First-principles data

DFT-PBEsol predicts that HgZn3S4 (space group P3m1) has an atomic volume of 20.7 A^3/atom.
DFT-PBEsol gives AlSi2C6 (space group C222, orthorhombic) (in the AlSi2O6 lattice) a density of states N(E) averaged over approximately EF ± 0.2 eV of 0.323 states/eV per atom.